MACE-MPA-0 (machine-learned potential) gives the (10-10) surface plane of MgLaAu2Zn2 (space group P-3m1) (thickness t = 11.6 Å) an E_surf of 1.0 J m⁻².
r2SCAN+SOC gives the point defect Sc_In (site 2 of 2) in La9In3O2 (space group P-3m1) (1 out of 6) a density of electronic states g(E) within roughly 0.4 eV on either side of the Fermi level of 0.956 states/eV per atom.